Computed values

## N in place of O at the 180° domain wall on (010) in polar orthorhombic (Pca21) ZrO2, with the tetragonal pattern kept and the polar layers in register, charge -1, defect at (0.25, 0.75, 0.25) of the non-polar parent's cell, 3-fold O site, one defect per 54 Å² of wall, wall moving with oxygen staying in its cation tetrahedron
LDA on r²SCAN+rVV10 geometries results
remark: not checked against measurements; may be far too low, as this method favours a form midway through the step
domain-wall propagation barrier in the absence of the defect, at equal wall area: 0.174 eV

## Si impurity replacing Hf at the 180° DW on (010) in the polar o-phase (Pca2_1) of Hf0.5Zr0.5O2, with the tetragonal pattern reversed and the polar layers in register, which is locally Pbca, cations ordered in planes that alternate along c, at +1% biaxial strain across the polar axis, charge 0, defect at (0, 0, 0) of the non-polar parent's cell, one defect per 53 Å² of wall, wall moving with oxygen crossing the cation plane
r²SCAN on r²SCAN+rVV10 geometries results
remark: not checked against measurements
domain-wall propagation barrier in the absence of the defect, at equal wall area: 0.820 eV

## Gd substituting for Hf paired with an O vacancy at the 180° domain wall on (100) in polar orthorhombic (Pca2₁) Hf0.5Zr0.5O2, tetragonal pattern reversed, polar layers in register, cations ordered in planes alternating along c, charge +1, defect at (0, 0, 0) and (0.25, -0.25, 0.25) of the non-polar parent cell, 3-fold O site, one defect per 51 Å² of wall, wall moving with O crossing the cation plane
r²SCAN+rVV10 results
remark: not checked against measurements
domain-wall propagation barrier in the absence of the defect, at equal wall area: 0.112 eV

## polar orthorhombic Pca2₁ HfO2 with an O vacancy at the 180° domain wall on (010), with the tetragonal pattern reversed and the polar layers in register, which is locally Pbca, at +1% biaxial strain across the polar axis, charge +2, defect at (0.25, 0.75, 0.25) of the non-polar parent's cell, 3-fold O site, one defect per 53 Å² of wall, wall moving with oxygen crossing the cation plane
r²SCAN+rVV10 results
remark: not checked against measurements
domain-wall propagation barrier in the absence of the defect, at equal wall area: 0.860 eV

## Si in place of Hf at the 180° domain wall on (010) in polar orthorhombic (Pca21) HfO2, with the tetragonal pattern reversed and the polar layers in register, which is locally Pbca, at -2% biaxial strain across the polar axis, charge 0, defect at (0, 0, 0) of the non-polar parent's cell, one defect per 52 Å² of wall, wall moving with oxygen crossing the cation plane
LDA on r²SCAN+rVV10 geometries results
remark: not checked against measurements
domain-wall propagation barrier in the absence of the defect, at equal wall area: 0.775 eV